{"formula": "aqueous [VF2(H2O)4]⁺", "case": "octahedral, triplet", "xc": "B3LYP-D4/C-PCM with no outer waters", "minimum V–F bond length [angstrom]": 1.830, "largest vanadium–fluorine bond distance [angstrom]": 1.835, "shortest V–O(aqua) bond length [angstrom]": 2.081, "longest V–OH2 bond length [angstrom]": 2.134}